CCSD(T)//ωB97X-D3(BJ) gives electron-impact dissociative attachment of SiClI gas forming SiI and Cl⁻ (remark: not checked against measurements) a 0 K thermochemical limit for the reaction of 0.71 eV. r2SCAN+rVV10 on rev-vdW-DF2 geometries predicts that an ordered monolayer of the sulfonic acid C10H5F17O3S (R-SO3H → RSO3* + ½ H2, R = 1H,1H,2H,2H-perfluorodecyl) on bare Cu(111) (2.6 molecules per nm², 1 per cell) (remark: not checked against measurements) has a monolayer formation energy per molecule from the uncoated substrate and the vapor (negative values favorable) of -1.95 eV and a substrate work function before coating of 4.97 eV.